Simulation summary

A Ga atom (bonded to 4 O; 3.79 Å from the defect) at an O vacancy holding one H (charge -1; as H on metal; the missing O was bonded to 3 Ga; nearest metals Ga at 1.8 Å, Ga at 1.9 Å, Ga at 2.4 Å, Ga at 3.3 Å and Ga at 3.6 Å) in amorphous form of Ga2O3 was studied in DFT (r2SCAN) (remark: not checked against measurements; a learned potential made the glass; metals trap two of the electrons, and in HSE06 such forms are almost never as stable as charge +1; without the cell's charged background, about 0.2 eV higher per unit of positive charge; with the core hole its sign may differ), where its ΔEB(Ga 1s, initial state) with respect to the pristine-film Ga average equals 0.34 eV and its initial-state gallium 1s core-electron binding energy minus that of the same atom without the defect equals 0.15 eV.
Within DFT (r2SCAN), a Ga atom (bonded to 4 O; to 5 O without the defect; 3.45 Å from the defect) at an O vacancy holding one H (charge +1; as H on metal; the missing O was bonded to 2 Ga and 2 Zn; nearest metals Ga at 1.9 Å, Zn at 2.0 Å, Zn at 2.3 Å, Ga at 2.4 Å and Ga at 3.2 Å) in amorphous Ga-Zn oxide (Ga:Zn = 5:1) (remark: not checked against measurements; a learned potential made the glass; without the cell's charged background, about 0.2 eV higher per unit of positive charge; with the core hole its sign may differ) is found to have a ΔEB(Ga 1s, initial state) with respect to the pristine-film Ga average of -0.34 eV and an initial-state gallium 1s core-electron binding energy minus that of the same atom without the defect of 0.04 eV.
A Ga atom (bonded to 4 O; 2.53 Å from the defect) at an O vacancy (charge +2; the missing O was bonded to 1 Ga and 2 Zn; nearest metals Zn at 2.1 Å, Ga at 2.5 Å, Zn at 2.5 Å, Ga at 2.6 Å and Ga at 3.7 Å) in amorphous gallium-zinc oxide (1:2 Ga:Zn) was studied in DFT (r2SCAN) (remark: not checked against measurements; a learned potential made the glass; without the cell's charged background, about 0.2 eV higher per unit of positive charge; with the core hole its sign may differ), where its ΔEB(Ga 1s, initial state) with respect to the pristine-film Ga average equals 0.20 eV and its initial-state gallium 1s core-electron binding energy minus that of the same atom without the defect equals 0.31 eV.
A Ga atom (bonded to 5 O; 3.82 Å from the defect) at interstitial H (charge -1; as H on metal; nearest metals Zn at 1.6 Å, In at 1.9 Å, In at 3.0 Å, Zn at 3.3 Å and Zn at 3.3 Å) in amorphous mixed oxide of indium, gallium and zinc in the atomic proportions 2:2:1 was studied in DFT (r2SCAN) (remark: not checked against measurements; a learned potential made the glass; usually not the lowest form at this charge; includes a lasting rearrangement of the glass; without the cell's charged background, about 0.2 eV higher per unit of positive charge; with the core hole its sign may differ), where its ΔEB(Ga 1s, initial state) with respect to the pristine-film Ga average equals 0.30 eV and its initial-state gallium 1s core-electron binding energy minus that of the same atom without the defect equals 0.14 eV.
Within DFT (r2SCAN), a Ga atom (bonded to 4 O; 3.59 Å from the defect) at interstitial H (charge +1; as a hydroxyl; nearest metals In at 2.6 Å, In at 2.7 Å, Ga at 2.9 Å, In at 3.0 Å and Ga at 3.1 Å) in amorphous mixed oxide of indium, gallium and zinc in the atomic proportions 3:1:2 (remark: not checked against measurements; a learned potential made the glass; without the cell's charged background, about 0.2 eV higher per unit of positive charge; with the core hole its sign may differ) is found to have a ΔEB(Ga 1s, initial state) with respect to the pristine-film Ga average of 0.40 eV and an initial-state gallium 1s core-electron binding energy minus that of the same atom without the defect of 0.09 eV.
A Ga atom (bonded to 4 O; 2.84 Å from the defect) at interstitial H (charge +1; as a hydroxyl; nearest metals Ga at 2.4 Å, Ga at 2.5 Å, In at 2.7 Å, Ga at 2.8 Å and In at 3.5 Å) in amorphous InGaZnO4 with a low mass density of 5.53 g cm⁻³ was studied in DFT (r2SCAN) (remark: not checked against measurements; a learned potential made the glass; without the cell's charged background, about 0.2 eV higher per unit of positive charge; with the core hole its sign may differ), where its ΔEB(Ga 1s, initial state) with respect to the pristine-film Ga average equals 0.30 eV and its initial-state gallium 1s core-electron binding energy minus that of the same atom without the defect equals 0.24 eV.
A Ga atom (bonded to 4 O; to 5 O without the defect; 3.39 Å from the defect) at an O vacancy (charge +2; the missing O was bonded to 2 In and 2 Ga; nearest metals Ga at 2.0 Å, In at 2.4 Å, In at 3.0 Å, Ga at 3.1 Å and In at 3.3 Å) in amorphous In-Ga oxide (In:Ga = 1:5) was studied in DFT (r2SCAN) (remark: not checked against measurements; a learned potential made the glass; includes a lasting rearrangement of the glass; without the cell's charged background, about 0.2 eV higher per unit of positive charge; with the core hole its sign may differ), where its ΔEB(Ga 1s, initial state) with respect to the pristine-film Ga average equals -0.07 eV and its initial-state gallium 1s core-electron binding energy minus that of the same atom without the defect equals -0.04 eV.
Within DFT (r2SCAN), a Ga atom (bonded to 4 O; 3.62 Å from the defect) at interstitial H (charge +1; as a hydroxyl; nearest metals Ga at 2.3 Å, Zn at 2.7 Å, In at 2.7 Å, Ga at 2.9 Å and In at 2.9 Å) in amorphous mixed oxide of indium, gallium and zinc in the atomic proportions 1:3:2 (remark: not checked against measurements; a learned potential made the glass; without the cell's charged background, about 0.2 eV higher per unit of positive charge; with the core hole its sign may differ) is found to have a ΔEB(Ga 1s, initial state) with respect to the pristine-film Ga average of 0.29 eV and an initial-state gallium 1s core-electron binding energy minus that of the same atom without the defect of -0.01 eV.
A Ga atom (bonded to 4 O; to 5 O without the defect; 3.26 Å from the defect) at interstitial H (charge +1; as a hydroxyl; nearest metals Ga at 2.6 Å, Zn at 2.6 Å, Ga at 2.6 Å, Ga at 2.9 Å and Ga at 3.3 Å) in amorphous mixed oxide of indium, gallium and zinc in the atomic proportions 2:3:1 was studied in DFT (r2SCAN) (remark: not checked against measurements; a learned potential made the glass; without the cell's charged background, about 0.2 eV higher per unit of positive charge; with the core hole its sign may differ), where its ΔEB(Ga 1s, initial state) with respect to the pristine-film Ga average equals 0.24 eV and its initial-state gallium 1s core-electron binding energy minus that of the same atom without the defect equals 0.20 eV.
A Ga atom (bonded to 4 O; 3.87 Å from the defect) at an O vacancy (charge +2; the missing O was bonded to 3 Ga; nearest metals Ga at 2.5 Å, Ga at 2.7 Å, Ga at 3.3 Å, Zn at 3.3 Å and Zn at 3.4 Å) in amorphous mixed oxide of indium, gallium and zinc in the atomic proportions 1:2:1 was studied in DFT (r2SCAN) (remark: not checked against measurements; a learned potential made the glass; includes a lasting rearrangement of the glass; without the cell's charged background, about 0.2 eV higher per unit of positive charge; with the core hole its sign may differ), where its ΔEB(Ga 1s, initial state) with respect to the pristine-film Ga average equals -0.35 eV and its initial-state gallium 1s core-electron binding energy minus that of the same atom without the defect equals -0.07 eV.
Within DFT (r2SCAN), a Ga atom (bonded to 4 O; 3.03 Å from the defect) at interstitial H (charge -1; as a hydroxyl; nearest metals Ga at 2.5 Å, Zn at 2.8 Å, In at 2.9 Å, Ga at 3.0 Å and Zn at 3.3 Å) in amorphous mixed oxide of indium, gallium and zinc in the atomic proportions 1:1:2 (remark: not checked against measurements; a learned potential made the glass; metals trap two of the electrons, and in HSE06 such forms are almost never as stable as charge +1; includes a lasting rearrangement of the glass; without the cell's charged background, about 0.2 eV higher per unit of positive charge; with the core hole its sign may differ) is found to have a ΔEB(Ga 1s, initial state) with respect to the pristine-film Ga average of -0.02 eV and an initial-state gallium 1s core-electron binding energy minus that of the same atom without the defect of 0.04 eV.
A Ga atom (bonded to 5 O; 3.71 Å from the defect) at an O vacancy holding two H (charge 0; as two H on metals; the missing O was bonded to 1 In and 2 Ga; nearest metals Ga at 1.9 Å, Ga at 2.0 Å, In at 2.2 Å, In at 3.2 Å and Ga at 3.2 Å) in amorphous indium-gallium oxide (1:1 In:Ga) was studied in DFT (r2SCAN) (remark: not checked against measurements; a learned potential made the glass; with the core hole its sign may differ), where its ΔEB(Ga 1s, initial state) with respect to the pristine-film Ga average equals -0.13 eV and its initial-state gallium 1s core-electron binding energy minus that of the same atom without the defect equals -0.03 eV.
Within DFT (r2SCAN), a Ga atom (bonded to 5 O and 1 H; to 5 O without the defect; 2.08 Å from the defect) at interstitial H (charge -1; as H on metal; nearest metals Ga at 1.5 Å, Ga at 2.1 Å, In at 2.8 Å, Ga at 2.8 Å and In at 2.9 Å) in amorphous indium-gallium oxide (1:2 In:Ga) (remark: not checked against measurements; a learned potential made the glass; usually not the lowest form at this charge; without the cell's charged background, about 0.2 eV higher per unit of positive charge; with the core hole its sign may differ) is found to have a ΔEB(Ga 1s, initial state) with respect to the pristine-film Ga average of 0.01 eV and an initial-state gallium 1s core-electron binding energy minus that of the same atom without the defect of -0.04 eV.
Within DFT (r2SCAN), a Ga atom (bonded to 4 O; 3.45 Å from the defect) at interstitial H (charge -1; as a hydroxyl; nearest metals In at 2.8 Å, In at 2.8 Å, In at 2.9 Å, In at 3.0 Å and In at 3.1 Å) in amorphous mixed oxide of indium, gallium and zinc in the atomic proportions 2:1:1 (remark: not checked against measurements; a learned potential made the glass; it may ionize in a larger cell; metals trap two of the electrons, and in HSE06 such forms are almost never as stable as charge +1; includes a lasting rearrangement of the glass; without the cell's charged background, about 0.2 eV higher per unit of positive charge; with the core hole its sign may differ) is found to have a ΔEB(Ga 1s, initial state) with respect to the pristine-film Ga average of 0.16 eV and an initial-state gallium 1s core-electron binding energy minus that of the same atom without the defect of 0.03 eV.
Within DFT (r2SCAN), a Ga atom (bonded to 5 O; to 4 O without the defect; 3.78 Å from the defect) at an O vacancy (charge 0; the missing O was bonded to 1 Ga and 3 Zn; nearest metals Zn at 1.5 Å, Ga at 1.7 Å, Zn at 1.8 Å, Zn at 2.5 Å and Ga at 3.3 Å) in amorphous Ga-Zn oxide (Ga:Zn = 1:1) (remark: not checked against measurements; a learned potential made the glass; with the core hole its sign may differ) is found to have a ΔEB(Ga 1s, initial state) with respect to the pristine-film Ga average of 0.16 eV and an initial-state gallium 1s core-electron binding energy minus that of the same atom without the defect of -0.08 eV.
A Ga atom (bonded to 5 O; 3.99 Å from the defect) at interstitial H (charge -1; as a hydroxyl; nearest metals Ga at 2.6 Å, In at 2.7 Å, In at 2.8 Å, In at 2.9 Å and Zn at 2.9 Å) in amorphous mixed oxide of indium, gallium and zinc in the atomic proportions 1:4:1 was studied in DFT (r2SCAN) (remark: not checked against measurements; a learned potential made the glass; metals trap two of the electrons, and in HSE06 such forms are almost never as stable as charge +1; includes a lasting rearrangement of the glass; without the cell's charged background, about 0.2 eV higher per unit of positive charge; with the core hole its sign may differ), where its ΔEB(Ga 1s, initial state) with respect to the pristine-film Ga average equals -0.17 eV and its initial-state gallium 1s core-electron binding energy minus that of the same atom without the defect equals -0.30 eV.
A Ga atom (bonded to 4 O; 3.72 Å from the defect) at an O vacancy holding two H (charge 0; as two H on metals; the missing O was bonded to 1 In, 1 Ga and 1 Zn; nearest metals Ga at 2.2 Å, Zn at 2.2 Å, In at 2.3 Å, Zn at 3.3 Å and Zn at 3.5 Å) in amorphous In-Ga-Zn oxide (In:Ga:Zn = 1:3:6) was studied in DFT (r2SCAN) (remark: not checked against measurements; a learned potential made the glass; with the core hole its sign may differ), where its ΔEB(Ga 1s, initial state) with respect to the pristine-film Ga average equals 0.47 eV and its initial-state gallium 1s core-electron binding energy minus that of the same atom without the defect equals -0.04 eV.
A Ga atom (bonded to 5 O; 3.88 Å from the defect) at an O vacancy holding one H (charge +1; as H on metal; the missing O was bonded to 1 In and 2 Ga; nearest metals Ga at 1.8 Å, Ga at 2.2 Å, In at 2.3 Å, In at 3.2 Å and Ga at 3.2 Å) in amorphous indium-gallium oxide (3:1 In:Ga) was studied in DFT (r2SCAN) (remark: not checked against measurements; a learned potential made the glass; without the cell's charged background, about 0.2 eV higher per unit of positive charge; with the core hole its sign may differ), where its ΔEB(Ga 1s, initial state) with respect to the pristine-film Ga average equals -0.15 eV and its initial-state gallium 1s core-electron binding energy minus that of the same atom without the defect equals 0.06 eV.
Within DFT (r2SCAN), a Ga atom (bonded to 5 O; 3.97 Å from the defect) at interstitial H (charge -1; as a hydroxyl; nearest metals Zn at 2.3 Å, Zn at 2.5 Å, In at 2.5 Å, In at 2.8 Å and Ga at 3.0 Å) in amorphous mixed oxide of indium, gallium and zinc in the atomic proportions 3:1:1 (remark: not checked against measurements; a learned potential made the glass; metals trap two of the electrons, and in HSE06 such forms are almost never as stable as charge +1; includes a lasting rearrangement of the glass; without the cell's charged background, about 0.2 eV higher per unit of positive charge; with the core hole its sign may differ) is found to have a ΔEB(Ga 1s, initial state) with respect to the pristine-film Ga average of -0.05 eV and an initial-state gallium 1s core-electron binding energy minus that of the same atom without the defect of -0.08 eV.
Within DFT (r2SCAN), a Ga atom (bonded to 4 O; 3.38 Å from the defect) at interstitial H (charge +1; as a hydroxyl; nearest metals Ga at 2.4 Å, Ga at 2.7 Å, In at 2.8 Å, Ga at 3.1 Å and Ga at 3.4 Å) in amorphous mixed oxide of indium, gallium and zinc in the atomic proportions 3:2:1 (remark: not checked against measurements; a learned potential made the glass; without the cell's charged background, about 0.2 eV higher per unit of positive charge; with the core hole its sign may differ) is found to have a ΔEB(Ga 1s, initial state) with respect to the pristine-film Ga average of -0.57 eV and an initial-state gallium 1s core-electron binding energy minus that of the same atom without the defect of 0.09 eV.
A Ga atom (bonded to 5 O; 3.33 Å from the defect) at an O vacancy holding one H (charge +1; as H on metal; the missing O was bonded to 2 In and 1 Ga; nearest metals In at 1.9 Å, In at 2.1 Å, Ga at 2.6 Å, Ga at 3.1 Å and Ga at 3.3 Å) in amorphous indium-gallium oxide (2:1 In:Ga) was studied in DFT (r2SCAN) (remark: not checked against measurements; a learned potential made the glass; without the cell's charged background, about 0.2 eV higher per unit of positive charge; with the core hole its sign may differ), where its ΔEB(Ga 1s, initial state) with respect to the pristine-film Ga average equals -0.07 eV and its initial-state gallium 1s core-electron binding energy minus that of the same atom without the defect equals -0.05 eV.